Calculated properties

1. Hf2ZrVO8 (C2/m): DFT-PBEsol largest on-site spin moment 1.054 μB
2. ordered Hf0.25Ti0.75O2 (#10), biaxially strained by -0.5% in the (100) plane: PBE+U (remark: doubtful) electron effective mass 0.83 m0
3. lutetium tantalum oxide (LuTaO4) (#65): DFT-PBE (remark: without LO-TO splitting) highest phonon wavenumber at q = 0 (without LO–TO splitting) 794 cm⁻¹
4. Cu-In compound CuIn4 (#12): DFT-PBEsol shortest Cu–neighbor distance in the first coordination shell 2.693 angstrom, longest Cu–X distance (X = first-shell neighbor) 2.706 angstrom
5. Y2PTe2S (#164), at a pressure of 2 GPa: PET-OMat-S (machine-learned potential) mean atomic volume 24 Å^3/atom
6. ScYH6O6 (#174): DFT-PBE electron effective mass 0.61 m0
7. Fe-Pt-Ni compound FePtNi6 (#123): SevenNet-0 (machine-learned potential) lowest q = 0 optical phonon frequency ν_opt (minus sign if imaginary) 102.8 cm⁻¹
8. Ti-Nb compound TiNb (#65), biaxially strained by +2% in the (010) plane: DFT-PBE longest Ti–X distance (X = first-shell neighbor) 2.893 angstrom, strain perpendicular to the (010) plane -2.336 %
9. MgZn3O4 (P3m1), -1.5% biaxial strain in the (10-10) plane: DFT-PBEsol electron effective mass 0.21 m0
10. Pb3Se2Te (#15), -2.4% (100) biaxial strain, out-of-plane dimension fixed: GFN1-xTB (tight binding) energy relative to the unstrained structure 20.63 meV per atom, avg. in-plane stress (+ = tension) -5.287 GPa
11. strontium tantalum niobium oxide (SrTaNb2O6) (#38), +1.6% axial strain along [001] at fixed cross-section: DFT (LDA) (remark: doubtful) energy relative to the unstrained structure 3.023 meV per atom
12. tantalum vanadium oxide (Ta2VO6) (#113): PET-OMat-S (machine-learned potential) B0 176 GPa
13. tin tungsten oxide (SnWO5) (#6): DFT-PBE (remark: doubtful) electron effective mass 0.59 m0
14. barium tin zirconium oxide (BaSnZr2O6) (#38): MACE-MPA-0 (machine-learned potential) (remark: without LO-TO splitting) highest phonon wavenumber at q = 0 (without LO–TO splitting) 693 cm⁻¹
15. BaSnHf2O6 (P4/mmm), at 10 GPa: DFT (r2SCAN) electron effective mass 0.80 m0
16. SnPb5CaGeO2 (#38): MACE-MPA-0 (machine-learned potential) mean atomic volume 25 Å^3/atom
17. BiNa2SbO6 (#146): PBE+D3(BJ) (remark: doubtful: it includes the strain energy of another functional's geometry) formation energy from the elements -1.4 eV atom⁻¹
18. magnesium zirconium oxide (Mg2ZrO4) (#74): DFT-PBE electron effective mass 1.17 m0
19. ScTaO4 (C2/c): SCAN (remark: doubtful: it includes the strain energy of another functional's geometry) total-energy difference E − E_P-4m2 -106.3 meV per atom
20. NbW6 (C2/m): GFN1-xTB (tight binding) (remark: without LO-TO splitting) highest phonon wavenumber at q = 0 (without LO–TO splitting) 255 cm⁻¹
21. BiCdSe2Cl, ultrathin sheet: DFT-PBEsol average nearest-neighbor distance ⟨dNN⟩ 2.572 angstrom, thickness between the outermost atoms 5.718 angstrom, length of lattice vector a 5.894 angstrom, b-axis lattice constant 8.133 angstrom, mean first-shell distance at the Se site 3.019 angstrom
22. B4AlNAs4 (R3m): GFN1-xTB (tight binding) mean atomic volume 13 Å^3/atom
23. Pd-Ni compound PdNi (#187), biaxially strained by -1.5% in the (10-10) plane: AM05 total magnetic moment per atom 0.5 Bohr magnetons per atom
24. scandium nickel germanide (Sc2Ni3Ge5) (#72): DFT-PBE formation energy from the elements -0.5 eV atom⁻¹